With LDA, we obtain for TaNbCN [P3m1] a calculated Eg of 0.0 eV.
With GGA-PBE, we obtain for Li2CuGe [F-43m] a calculated Eg of 0.0 eV.
Calculations on In3GaTe2S2 [P3m1] with HSE06@PBE (remark: doubtful: a single step from semilocal orbitals may not be sound here) yield a calculated Eg of 0.6 eV.
With rev-vdW-DF2, we obtain for TaWSe₂S₂ [P3m1] (superlattice with a 4 + 4 repeat) a calculated Eg of 0.0 eV.